{"compound": "ZrSi2", "space_group": "Cmcm", "system": "dissolved Re, rich limits set by the pure elements or spontaneous vacancies, ignoring other compounds", "method": "optB86b-vdW on r2SCAN geometries", "remark": "not checked against measurements", "equilibrium Ea for interstitial diffusion from the ground-state site, Zr-rich [eV]": 3.59, "equilibrium Ea for interstitial diffusion from the ground-state site, Si-rich [eV]": 3.59}
{"compound": "thermal ALD of HfSi on Si-terminated HfSi(210) (axes b < c < a) from Hf(CH3)2Cp2, then SiH2Cl2", "system": "doses: 10 Pa for 2 s then 100 Pa for 10 s, with 5 s purges", "method": "a mean-field microkinetic model on r2SCAN+rVV10//rev-vdW-DF2 (worse than guessing on published processes)", "remark": "this model missed its lab check; the model has no sink for the precursor's carbon, so any that stays limits growth; no growth of HfSi, with solid SiC favoured; that may be false, as this functional puts deposition too far uphill", "net number of Hf atoms deposited per unit area per cycle at 100 °C [atoms/nm²]": 0.00, "net number of Si atoms deposited per unit area per cycle at 100 °C [atoms/nm²]": 0.00, "net number of Hf atoms deposited per unit area per cycle at 200 °C [atoms/nm²]": 0.00, "net number of Si atoms deposited per unit area per cycle at 200 °C [atoms/nm²]": 0.00, "net number of Hf atoms deposited per unit area per cycle at 300 °C [atoms/nm²]": 0.00, "net number of Si atoms deposited per unit area per cycle at 300 °C [atoms/nm²]": 0.00}
{"compound": "amorphous indium gallium zinc oxide with an atomic ratio of In:Ga:Zn = 2:1:2", "system": "In atom (with a share of the trapped electrons; neighbours O at 2.18 and 2.19 Å; nearest metal Zn at 3.06 Å; 3.56 Å from the defect) at interstitial H (charge -1; as a hydroxyl; nearest metals Zn at 2.4 Å, In at 2.5 Å, Zn at 2.6 Å, Zn at 3.0 Å and In at 3.0 Å)", "method": "HSE06 on r2SCAN geometries", "remark": "such values missed their lab check, which had only other elements; a learned potential made the glass; it may ionize in a larger cell; metals trap two of the electrons, and in HSE06 such forms are almost never as stable as charge +1; includes a lasting rearrangement of the glass", "indium-115 quadrupolar coupling C_Q [MHz]": 360, "EFG asymmetry parameter η": 0.48}
{"compound": "amorphous InGaZnO4", "system": "Ga atom (neighbours O at 1.80, 1.81 and 1.94 Å; nearest metal Zn at 2.89 Å; 1.78 Å from the defect) with the most spin in its sphere at an O vacancy holding one H (charge 0; as H on metal; the missing O was bonded to 2 Ga and 1 Zn; nearest metals Ga at 1.7 Å, Ga at 1.8 Å, Zn at 2.0 Å, Zn at 3.8 Å and In at 3.8 Å)", "method": "HSE06 on r2SCAN geometries", "remark": "not checked against measurements; a learned potential made the glass; it may ionize in a larger cell; this method's Ga and In couplings were 30 to 70% too small in two measured radicals; the isotropic part lacks core polarization; this form is never the stable one in HSE06", "A_iso(⁶⁹Ga) [MHz]": 2182, "⁶⁹Ga principal hyperfine coupling (smallest in magnitude) [MHz]": 2105, "intermediate-magnitude principal value of the ⁶⁹Ga hyperfine tensor [MHz]": 2108, "⁶⁹Ga hyperfine tensor eigenvalue of greatest magnitude [MHz]": 2332}
{"compound": "3C-silicon carbide", "system": "scandium incorporated on the silicon sublattice (Sc_Si), net spin 1 μB at charge 0 and 0 μB at charge -1", "method": "DFT-r2SCAN", "remark": "from an extrapolated curve; such barriers missed their lab check, and real ones can be far lower", "Marcus barrier for electron capture in charge state 0 [eV]": 0.81, "classical hole capture barrier at charge -1 from the configuration coordinate diagram [eV]": 0.00, "Marcus-theory energy barrier to hole capture, initial charge -1 [eV]": 0.00}
{"compound": "HfO2/SiO2 (both amorphous) between (001)-oriented TiN electrodes with O added at an areal density of 1.7 nm⁻²", "system": "N atom (bonded to 6 Ti at 2.07 to 2.12 Å; 3.0 Å from the defect's centre; 2.1 Å into the electrode from the electrode's outer plane against the amorphous HfO2) at an N vacancy (4.2 Å into the electrode from the electrode's outer plane against the amorphous HfO2) in a stack", "method": "PBEsol ΔSCF on r2SCAN geometries", "remark": "atoms' shifts narrowly missed their lab check; one small model of the interface; the stack has a lower, rebuilt form", "N 1s core-level shift relative to the same atom in the defect-free structure [eV]": 0.10, "N 1s initial-state shift referenced to the same atom without the defect [eV]": 0.08, "contribution of final-state screening to the nitrogen 1s XPS shift compared with the same atom without the defect [eV]": 0.02}
{"compound": "β-Ga2O3", "space_group": "C2/m", "system": "Be on Ga's site next to Ti on Ga's site, charge +1, spin 1/2, on the Ga site with 4 O at a mean 1.84 Å and the Ga site with 6 O at a mean 2.00 Å, about Cs symmetry, nucleus: Ga with 4 O at 1.83 to 1.88 Å, 3.35 Å from the atom with the most spin, mean of 2 alike", "method": "PBEsol on HSE06 geometries", "CQ(⁶⁹Ga) [MHz]": 19.9, "∫(ρ↑ − ρ↓) dV over the atom's Voronoi cell [electrons]": 0.000}
{"compound": "amorphous ternary oxide containing indium and zinc in a mole ratio of 2 to 1", "system": "In atom (bonded to 5 O; 2.48 Å from the defect) at an O vacancy holding one H (charge -1; as H on metal; the missing O was bonded to 2 In and 2 Zn; nearest metals Zn at 2.1 Å, Zn at 2.2 Å, In at 2.5 Å, In at 2.5 Å and In at 3.2 Å)", "method": "HSE06 on r2SCAN geometries", "remark": "such values missed their lab check, which had only other elements; a learned potential made the glass; the structure isn't a minimum in HSE06; it may ionize in a larger cell; metals trap two of the electrons, and in HSE06 such forms are almost never as stable as charge +1; includes a lasting rearrangement of the glass", "indium-115 quadrupolar coupling C_Q [MHz]": 424}
{"compound": "a shorted capacitor of polar (Pca21) Hf0.5Zr0.5O2 (001) on Ti-ended TiN(111) and under Ir(111)", "system": "8 cation planes thick, ordered alloy, rock-salt TiN and fcc Ir strained to fit the film, abrupt single-domain model, polarization counted from cubic fluorite, polarized toward the top interface, at the interface that the polarization points toward", "method": "r2SCAN+rVV10", "remark": "not checked against measurements; the top electrode is strained by up to 6.9%", "distance along the interface normal from the film's last cations to the 1st electrode layer [Å]": 2.34, "Δz_buckling (first electrode layer) [Å]": 0.09, "area-normalized Bader charge of the adjacent half-electrode [e/nm²]": -2.42, "average Bader charge of the film's outermost O atoms [e]": -1.18, "greatest out-of-plane protrusion of the film's O atoms past its interfacial cation layer [Å]": 0.23}
{"compound": "amorphous indium gallium zinc oxide with an atomic ratio of In:Ga:Zn = 2:1:1", "system": "O atom (neighbours Ga at 1.86 Å (which has 4 O), Zn at 1.92 Å (4 O), In at 2.14 Å (6 O)), defect-free, quenched sample 6, 1 eV broadening, energy scale calibrated to ZnO's measured peak", "method": "r2SCAN with a full core hole", "remark": "such values missed their lab check; a learned potential made the glass", "oxygen K-edge XAS onset (0.25 Mb cross-section threshold) [eV]": 531.94, "centroid energy of the O K-edge absorption spectrum between 528 and 548 eV [eV]": 538.46, "position of the 1st of 3 absorption peaks at the O K edge [eV]": 533.5, "O K-edge absorption peak energy (2nd of 3 peaks) [eV]": 535.8, "oxygen K-edge NEXAFS peak position (3rd peak out of 3) [eV]": 537.6}
{"compound": "amorphous ternary oxide containing gallium and zinc in a mole ratio of 1 to 1", "system": "H atom (of a hydroxyl; nearest O at 0.974 and 1.95 Å; its O has Zn at 2.06 Å (which has 5 O), Zn at 2.08 Å (4 O), Ga at 2.09 Å (5 O)) at interstitial H (charge -1; as a hydroxyl; nearest metals Zn at 2.5 Å, Ga at 2.6 Å, Ga at 2.6 Å, Zn at 2.7 Å and Zn at 2.9 Å)", "method": "LAK on r2SCAN geometries", "remark": "such values missed their lab check, which had only other elements; a learned potential made the glass; metals trap two of the electrons", "electric quadrupole coupling constant C_Q of the ²H nucleus [MHz]": 0.267, "EFG asymmetry parameter η": 0.06}
{"compound": "cubic diamond (carbon)", "system": "tellurium substitutional (Te_C), charge +1, 1 unpaired electron", "method": "PBEsol (partly with r2SCAN force constants) + T-matrix", "remark": "not checked against measurements; leaves out scattering by the defect's spin or reorientation; from a small supercell, whose images affect the defect strongly", "lowest resonant phonon-scattering frequency, sharp or broad, from the scattering phase shifts [THz]": 3.6}
{"compound": "reaction Mo(PhMe)2* → Mo(PhMe)* + PhMe* on Mo(110) precovered with 9.1 O per nm²", "system": "1.75 nm² cell", "method": "harmonic transition-state theory on RPBE//rev-vdW-DF2", "remark": "includes a transfer of charge that depends on the cell, and is probably overstated; the barrier may be too high, as the path starts above the reactants' lowest state; the path may rise further; only an estimate, as no saddle converged; may be too fast, as any rise to the separated fragments isn't counted", "log10 kf(200 °C) in s⁻¹": -19.8, "log10 kf(300 °C) in s⁻¹": -14.3, "log10 kf(400 °C) in s⁻¹": -10.4}
{"compound": "diamond-cubic germanium", "space_group": "Fd-3m", "system": "chromium substitutional (Cr_Ge), neutral, 2 unpaired electrons", "method": "DFT-PBEsol", "remark": "from a small supercell, whose images affect the defect strongly", "Cr-Ge bond length (4 nearest Ge atoms) [Å]": 2.42}
{"compound": "MoP", "space_group": "P-6m2", "system": "interstitial Cl, under 1 bar of Cl2, if no compound forms", "method": "PBEsol on rescaled r2SCAN geometries", "remark": "not checked against measurements", "log₁₀ solubility of Cl (Cl/host atomic ratio) at 100 °C": -90.3, "log₁₀ solubility of Cl (Cl/host atomic ratio) at 400 °C": -52.5, "log₁₀ solubility of Cl (Cl/host atomic ratio) at 800 °C": -34.9}
{"compound": "polar o-phase (Pca21) Hf0.5Zr0.5O2 (010) film with 2 layers of metal ions and vacuum on both sides", "system": "polar axis c, Hf and Zr in alternate planes, with 2 H2O taken up on each face per 27 Å² cell", "method": "r2SCAN on r2SCAN+rVV10 geometries", "remark": "not checked against measurements", "E_form from bulk monoclinic P21/c and free molecular H2O at 0 K [meV per cation]": -78.0}
{"compound": "elementary step Al(C2H5)(CH3)* → Al(CH3)* + C2H5* on the Al-terminated D0₂₃-ZrAl3(110) slab", "method": "RPBE//rev-vdW-DF2", "remark": "this method puts whole depositions too far uphill", "reaction energy E_rxn, non-interacting separate adsorbates [eV]": -0.27}
{"compound": "amorphous In-Ga-Zn oxide (In:Ga:Zn = 4:2:3)", "system": "O atom (neighbours Ga at 1.86 Å (which has 4 O), Ga at 1.88 Å (5 O), Zn at 2.04 Å (5 O), Ga at 2.31 Å (5 O)), defect-free, quenched sample 6, 1 eV broadening, energy scale calibrated to ZnO's measured peak", "method": "r2SCAN with half a core hole", "remark": "not checked against measurements; a learned potential made the glass", "O K-edge XAS peak cross-section (1st of 2 peaks) [Mb]": 1.29, "O K-edge XANES peak height (absolute cross section, 2nd of 2 peaks) [Mb]": 1.03}
{"compound": "amorphous ternary oxide containing gallium and zinc in a mole ratio of 2 to 1", "system": "Ga atom (bonded to 4 O; 3.28 Å from the defect) at an O vacancy with one H 3.6 Å away (charge -1; as H on metal; the missing O was bonded to 2 Ga and 1 Zn; the metals nearest to the vacant site are Ga at 1.5 Å, Ga at 1.6 Å, Zn at 2.1 Å, Ga at 3.2 Å and Ga at 3.2 Å)", "method": "HSE06 on r2SCAN geometries", "remark": "such values missed their lab check; a learned potential made the glass; metals trap two of the electrons; includes a lasting rearrangement of the glass", "C_Q (e²qQ/h) of ⁷¹Ga [MHz]": -9.3}
{"compound": "gas-phase ion-pair formation e⁻ + La(NMe2)3 → La(NMe2)2⁺ + NMe2⁻ + e⁻", "method": "ωB97M-V//ωB97X-D3(BJ)", "remark": "not checked against measurements", "thermodynamic threshold energy at 0 K [eV]": 7.53}
{"compound": "baddeleyite-type hafnium dioxide", "system": "pair made of nitrogen incorporated on the oxygen sublattice and scandium incorporated on the hafnium sublattice (N_O–Sc_Hf), charge -1, spin 1/2, on the O site with 4 Hf at a mean 2.20 Å, about C1 symmetry, nucleus: Sc with 6 O at 2.02 to 2.24 Å and 1 N at 2.53 Å, part of the defect, 2.53 Å from the atom with the most spin", "method": "DFT-HSE06", "remark": "transition-metal guests' couplings missed their lab check; this charge is never the stable one", "Fermi contact hyperfine coupling of ⁴⁵Sc [MHz]": 2.22, "anisotropic hyperfine constant b of ⁴⁵Sc (A∥ = a + 2b) [MHz]": 6.44}
{"compound": "titanium diboride (TiB2)", "space_group": "P6/mmm", "system": "V_Ti–F complex, F next to 1 B", "method": "RPBE on rescaled r2SCAN geometries", "remark": "not checked against measurements", "interstitial F–vacancy binding energy without zero-point correction (positive = attractive) [eV]": 3.07, "F–vacancy binding energy (relative to interstitial F, positive for attraction, with r2SCAN ZPE correction) [eV]": 3.09}
{"compound": "a single In adatom at a close-packed step of Ag(100)", "method": "transition-state theory on PBEsol with r2SCAN+rVV10's prefactor", "remark": "the same calculation in r2SCAN+rVV10 missed its lab check on barriers", "terrace diffusion hop rate per path at 25 °C [s⁻¹]": 1.2e+06, "terrace diffusion hop rate per path at 100 °C [s⁻¹]": 2.2e+07, "terrace diffusion hop rate per path at 250 °C [s⁻¹]": 6.1e+08, "terrace diffusion hop rate per path at 400 °C [s⁻¹]": 3.8e+09}
{"compound": "the third intermediate in the aqueous cleavage of the Si-N bond of Si(OSiH3)3-NHSiH3 (a cluster model of silicon oxynitride) by water (helped by NH3)", "system": "3 further explicit waters, etchant at 1 mol/L, associative path; at this point: adduct", "method": "ωB97M-V/SMD//B3LYP-D4", "Wiberg bond order (WBO) of the silicon–nitrogen bond to the leaving group": 0.39, "intrinsic atomic orbital (IAO) charge on the Si center [e]": 1.83, "IAO charge q(N) of the leaving atom [e]": -0.94}